DFT results

Task: estimate the DFT-LDA result for AlGaSe<sub>2</sub>Te in a single α-In<sub>2</sub>Se<sub>3</sub>-type layer with bottom-up stacking Se, Al, Te, Ga, Se (the polar form is the one with its fourfold metal below, in a form with sixfold metals and the middle anion off-centre, on its own relaxed lattice) (remark: not checked against measurements; rough, as the gap is nearly or fully closed; the gap closes away from the polar form, so it's sensitive to the k-mesh; the polar form is unstable).
Answer: energy difference ΔE with respect to the polar phase -259.66 meV per 5-atom cell

Q: What does r2SCAN+rVV10 give for an α-In<sub>2</sub>Se<sub>3</sub>-type Ga<sub>2</sub>Se<sub>2</sub>Te monolayer ordered Se-Ga-Te-Ga-Se upward (in a form with one fourfold metal, as in the polar form, but sheared, on the polar form's lattice) (remark: not checked against measurements; rough, as the gap is nearly or fully closed; the gap closes away from the polar form, so it's sensitive to the k-mesh; the polar form is unstable)?
A: The energy difference ΔE with respect to the polar phase is -6.91 meV per 5-atom cell.

Task: estimate the r²SCAN result for AlGaS<sub>2</sub>Se in a single α-In<sub>2</sub>Se<sub>3</sub>-type layer with bottom-up stacking S, Al, Se, Ga, S (the polar form is the one with its fourfold metal below, in a form with sixfold metals and the middle anion off-centre, on its own relaxed lattice) (remark: not checked against measurements).
Answer: energy difference ΔE with respect to the polar phase -66.96 meV per 5-atom cell

Task: estimate the HSE06 on r2SCAN+rVV10 geometries result for an α-In<sub>2</sub>Se<sub>3</sub>-type Ga<sub>2</sub>SSe<sub>2</sub> monolayer ordered Se-Ga-S-Ga-Se upward (AbCaB form, metals in octahedral sites and middle anion centred, fixed polar-phase cell) (remark: not checked against measurements).
Answer: energy difference ΔE with respect to the polar phase 668.74 meV per 5-atom cell

Q: What does DFT-LDA give for 1L-In<sub>2</sub>S<sub>3</sub> (α-In<sub>2</sub>Se<sub>3</sub> type) (at -4% biaxial strain, in a form with sixfold metals and the middle anion off-centre, on the polar form's lattice) (remark: not checked against measurements)?
A: The energy difference ΔE with respect to the polar phase is -161.68 meV per 5-atom cell.

Task: estimate the DFT-LDA result for an α-In2Se3-type monolayer of Al2Se3 (in a form with sixfold metals and the middle anion centred (AbCaB), on the polar form's lattice) (remark: not checked against measurements).
Answer: energy difference ΔE with respect to the polar phase 114.41 meV per 5-atom cell

Q: What does GGA-PBEsol give for an α-In<sub>2</sub>Se<sub>3</sub>-type In<sub>2</sub>SSe<sub>2</sub> monolayer ordered Se-In-S-In-Se upward (in a form that is polar, but stacked as AbBaC, on the polar form's lattice) (remark: not checked against measurements)?
A: The energy difference ΔE with respect to the polar phase is 10.05 meV per 5-atom cell.

Task: estimate the r²SCAN result for 1L-Ga<sub>2</sub>Se<sub>3</sub> (α-In<sub>2</sub>Se<sub>3</sub> type) (at -1% biaxial strain, in a form with both metals fourfold, on the polar form's lattice) (remark: not checked against measurements).
Answer: energy difference ΔE with respect to the polar phase 35.65 meV per 5-atom cell

Q: What does DFT-LDA give for an α-In2Se3-type monolayer of GaInS3 (S-Ga-S-In-S from the bottom) (the polar form is the one with its fourfold metal below, in the reversed form with its fourfold metal above, on the polar form's lattice) (remark: not checked against measurements)?
A: The energy difference ΔE with respect to the polar phase is 441.70 meV per 5-atom cell and the out-of-plane electrostatic potential difference Δφ, vacuum above minus below is 1.313 V.